In experiments on unstrained Co2MnSi (full-Heusler, Fm-3m), the band gap is 0 eV (metallic, no gap). Within PBEsol, Heusler Co2MnSi in Fm-3m (under biaxial strain of +2% in the (111) plane, other dimensions fixed) is found to have a theoretical E_g of 0.0 eV. Within mBEEF, rhombohedral Hg4RbP3 in R-3m is found to have a theoretical E_g of 0.0 eV. rhombohedral PtCu3RuTa in R3m was studied in HSE06, where its theoretical E_g equals 0.0 eV. monoclinic Pt2HfNbS8 in C2/m was studied in HSE06, where its theoretical E_g equals 0.0 eV. orthorhombic Al4PtRh3 in Pmmm was studied in PBEsol, where its theoretical E_g equals 0.0 eV. monoclinic Rh3IrMo8Nb4 in Cm ((001) biaxial strain, ε = +1.5%) was studied in HSE06, where its theoretical E_g equals 0.0 eV. Within HSE06, cubic GaFe4Sc in F-43m (parallel spin configuration) is found to have a theoretical E_g of 0.0 eV. triclinic C15H26O3S in P1 (external pressure of 1 GPa) was studied in GW (G0W0 from HSE06) (remark: doubtful: the cell may not be fully relaxed), where its theoretical E_g equals 7.4 eV. Within PBEsol+DMFT, tetragonal Al3AgMn2 in P4/mmm (uniaxial [001] strain of -1.5%) is found to have a theoretical E_g of 0.0 eV. cubic ZnPtTaLi in F-43m was studied in PBEsol, where its theoretical E_g equals 0.9 eV. Within rev-vdW-DF2, WVS4 in Cm (on the lattice of WMoS4) is found to have a theoretical E_g of 0.0 eV. orthorhombic Pt4LaSi in Cmmm was studied in AM05, where its theoretical E_g equals 0.0 eV.